Computed values

Calculations on an N vacancy with added 2 F near the interface of pseudomorphic Al0.25Ga0.75N on GaN(0001) (1.6 Å into the GaN from interface 1, the Ga face, (0001), of GaN against Al0.25Ga0.75N) with HSE06 hybrid DFT (remark: one site in one model; not checked against measurements) yield a ΔE_rxn for passivation at EF = (EC + EV)/2 of GaN (molecular F₂ reservoir, negative = exothermic) of -6.57 eV and a passivation reaction energy (negative if exothermic) from 2 HF, releasing H2 (Fermi level at mid-gap of GaN) of -0.76 eV.

With r2SCAN meta-GGA, we obtain for an N vacancy with added F near the Al₂O₃/Al₀.₂₅Ga₀.₇₅N(0001) interface (1.5 Å into the Al0.25Ga0.75N from interface 1, the Ga face, (0001), of Al0.25Ga0.75N against Al2O3) (remark: one site in one model; the defect moves or rebonds away from this site; not checked against measurements) a ΔE_rxn for passivation at EF = (EC + EV)/2 of Al₀.₂₅Ga₀.₇₅N (molecular F₂ reservoir, negative = exothermic) of -3.48 eV and an energy of passivation by HF with release of 1/2 H₂ (exothermic if negative), Fermi level at mid-gap of Al₀.₂₅Ga₀.₇₅N of -0.66 eV.

With HISS, we obtain for a V_N–F complex near the SiO₂/polar GaN interface (3.9 Å into the GaN from interface 1, the Ga face, (0001), of GaN against SiO2) (remark: one site in one model; not checked against measurements) a ΔE_rxn for passivation at EF = (EC + EV)/2 of GaN (molecular F₂ reservoir, negative = exothermic) of -4.67 eV and an energy of passivation by HF with release of 1/2 H₂ (exothermic if negative), Fermi level at mid-gap of GaN of -1.63 eV.

With HSE06 hybrid DFT, we obtain for an O vacancy decorated with 2 F atoms in the interfacial region of Si₄O₅N₂ on Si(001) (1.5 Å into the amorphous Si4O5N2 from interface 1) (remark: one site in one model; not checked against measurements) a passivation reaction energy ΔEr (products minus reactants, F₂ molecules as the atom reservoir, EF at mid-gap of Si) of -8.34 eV and a passivation reaction energy (negative if exothermic) from 2 HF, releasing H2 (Fermi level at mid-gap of Si) of -2.53 eV.

With r2SCAN meta-GGA, we obtain for an N vacancy with added F near the Al₂O₃/GaN(0001) interface (6.2 Å into the GaN from interface 2, the N face, (000-1), of GaN against Al2O3) (remark: one site in one model; not checked against measurements) a ΔE_rxn for passivation at EF = (EC + EV)/2 of GaN (molecular F₂ reservoir, negative = exothermic) of -4.26 eV and an energy of passivation by HF with release of 1/2 H₂ (exothermic if negative), Fermi level at mid-gap of GaN of -1.44 eV.